{"formula": "trigonal CsNaAsH", "sg": "#156", "xc": "PET-OMat-S (machine-learned potential)", "lowest optical phonon at the zone centre (negative if imaginary) [cm⁻¹]": 52.45}
{"formula": "triclinic ordered RuAl₀.₇₅In₂.₂₅", "sg": "#1", "xc": "PET-OMAD-S (machine-learned potential)", "volume [Å³/atom]": 20.6}
{"formula": "rhombohedral VSn", "sg": "#166", "case": "in the SiSn lattice", "xc": "PET-OMat-S (machine-learned potential)", "remark": "without LO-TO splitting", "highest zone-center phonon frequency [cm-1]": 310}
{"formula": "tetragonal TiSi₄C₅", "sg": "#82", "case": "+3.6% (001) biaxial strain", "xc": "DFT-PBEsol", "volume [Å³/atom]": 11.2}
{"formula": "tetragonal LaPdGe₂Si", "sg": "#107", "case": "+1% (100) biaxial strain", "xc": "DFT (r2SCAN)", "density of states within about 0.2 eV of the Fermi level [states/eV per atom]": 0.239, "mean in-plane stress, positive in tension [GPa]": 1.092}
{"formula": "orthorhombic K₂PtS₂", "sg": "#71", "case": "+1% (010) biaxial strain", "xc": "hybrid DFT (HSE06)", "calculated band gap [eV]": 2.37}
{"formula": "monoclinic Cu₂InGaO₄", "sg": "#10", "xc": "vdW-DF-C09", "calculated band gap [eV]": 0.45}
{"formula": "tetragonal Y₂CuAgC", "sg": "#123", "xc": "HISS", "elastic constant C33 [GPa]": 184.3, "elastic constant C44 [GPa]": 27.01, "Poisson's ratio (Hill average)": 0.311, "longitudinal speed of sound in a polycrystal [km/s]": 4.850, "transverse speed of sound in a polycrystal [km/s]": 2.540, "elastic Debye temperature [K]": 316.2}
{"formula": "La2GaSn2Ge", "sg": "P-6m2", "xc": "DFT-PBEsol", "resistivity times mean free path, ρλ (in the basal plane) [10⁻¹⁶ Ω m²]": 16.87, "resistivity times mean free path, ρλ (along c) [10⁻¹⁶ Ω m²]": 22.64, "Poisson's ratio (Hill average)": 0.373}
{"formula": "rhombohedral Ba₃Sb₂O₈", "sg": "#166", "case": "-2.4% (0001) biaxial strain", "xc": "DFT (LDA)", "volume [Å³/atom]": 16.1}
{"formula": "monoclinic AlGaSb₂O₈", "sg": "#3", "xc": "rev-vdW-DF2", "remark": "doubtful: it includes the strain energy of another functional's geometry", "energy of mixing from AlSbO4 and GaSbO4 in the P2/c structure [meV/atom]": 3.462}
{"formula": "monoclinic BaSrScSbO₆", "sg": "#8", "xc": "GAM", "remark": "doubtful", "mean electron effective mass [m_e]": 0.60}
{"formula": "tetragonal LaTaO₄", "sg": "#88", "xc": "DFT (r2SCAN)", "calculated smallest direct gap [eV]": 5.340}
{"formula": "monoclinic Lu₂Ge₂O₇", "sg": "#12", "xc": "SevenNet-l3i5 (machine-learned potential)", "lowest optical phonon at the zone centre (negative if imaginary) [cm⁻¹]": -36.00}
{"formula": "NiAs-type TiSe", "sg": "P63/mmc", "case": "+2% biaxial strain in the (11-20) plane, other dimensions held", "xc": "HISS", "calculated band gap [eV]": 0.00}
{"formula": "InNi2Sn", "sg": "P4/mmm", "xc": "r2SCAN+rVV10", "density of states within about 0.2 eV of the Fermi level [states/eV per atom]": 0.313, "mean Fermi velocity [10⁵ m/s]": 7.791}
{"formula": "monoclinic TlCdInI₂Br₄", "sg": "#5", "xc": "rev-vdW-DF2", "volume [Å³/atom]": 37.0}
{"formula": "tetragonal AuCu₂In", "sg": "#123", "xc": "DFT-PBEsol", "formation energy [eV/atom]": -0.07}
{"formula": "hexagonal TiCoSi", "sg": "#186", "xc": "DFT (r2SCAN)", "lattice constant a [Å]": 3.907, "lattice constant c [Å]": 5.931, "density [g/cm³]": 5.713, "mean distance to the nearest neighbour [Å]": 2.372}
{"formula": "trigonal Al₃NPAs", "sg": "#156", "case": "at a pressure of 4 GPa", "xc": "hybrid DFT (HSE06)", "calculated smallest direct gap [eV]": 0.218}
{"formula": "Cs2Ag2HfSeS3", "sg": "P1", "xc": "hybrid DFT (HSE06)", "density [g/cm³]": 4.992, "mean distance to the nearest neighbour [Å]": 2.733, "lattice constant a [Å]": 6.233, "lattice constant b [Å]": 6.259, "lattice constant c [Å]": 7.785, "mean distance from Se to its 3 nearest neighbours [Å]": 2.655}
{"formula": "V3NbRu2", "sg": "P4/mmm", "xc": "PET-OMAD-S (machine-learned potential)", "remark": "without LO-TO splitting", "highest zone-center phonon frequency [cm-1]": 300}
{"formula": "tetragonal Mg₂Y₆Ga₃Si", "sg": "#107", "case": "-1.6% (001) biaxial strain", "xc": "DFT (r2SCAN)", "strain normal to the (001) plane [%]": 2.238}
{"formula": "cubic Cs₂AgRhCl₆", "sg": "#225", "xc": "HISS+SOC", "calculated smallest direct gap [eV]": 3.155}